According to N12, Cd replacing Cu (Cd_Cu) in CuBC4N4 (#215) (substituted fraction x = 1/4) has a substitutional energy of 2.37 eV.
At the r2SCAN+SOC level, Bi replacing Si (Bi_Si) in NiSi (#59) (substituted fraction x = 1/16) (remark: doubtful: it includes the strain energy of another functional's geometry) shows a substitutional energy of 3.89 eV.
According to r2SCAN+rVV10, C replacing B (C_B) in Mg2CrRh5B2 (#127) (substituted fraction x = 1/8) (remark: not the ground state; doubtful: it includes the strain energy of another functional's geometry) has a substitutional energy of 1.83 eV.
At the mBEEF level, Sn replacing In (Sn_In) (site 1 of 5) in In5GaP4Sb2 (#6) (substituted fraction x = 1/10) (remark: doubtful: it includes the strain energy of another functional's geometry) shows a substitutional energy of 1.17 eV.
At the PBEsol level, Li substituting for Zn (next to 4 Au and 4 Rh) in Rh3AuZn4 (Pmmm) (1 in 16) shows a substitutional energy of 0.03 eV.
According to r2SCAN, Bi substituting for Ta in LaTaO4 (Cmc21) (1 in 4) (remark: doubtful: two programs disagree under PBEsol) has a substitutional energy of 8.41 eV.
At the r2SCAN level, Y substituting for La (next to 2 Si and 4 Te) in La5SiTe4 (I4/m) (1 in 20) shows a substitutional energy of 0.51 eV.
At the MACE-MPA-0 (machine-learned potential) level, Se substituting for In in zinc-blende InP (F-43m) (1 in 16) shows a substitutional energy of 2.12 eV.
According to r2SCAN+SOC, W replacing Zr (W_Zr) (15-fold site) in Zr3AlN (#63) (substituted fraction x = 1/18) has a substitutional energy of 1.92 eV.
According to PBEsol, Ti substituting for Y (site 1 of 2) in Y6GaTe5 (C2/m) (1 in 18) has a substitutional energy of 2.09 eV.
According to r2SCAN+D3(BJ)-ATM, Re replacing Ta (Re_Ta) in α-Ta2C (substituted fraction x = 1/18) has a substitutional energy of 1.36 eV.
At the PBEsol level, Ti substituting for Ga (site 3 of 6) in Ga6AlP3As4 (Cm) (1 in 18) shows a substitutional energy of 0.71 eV.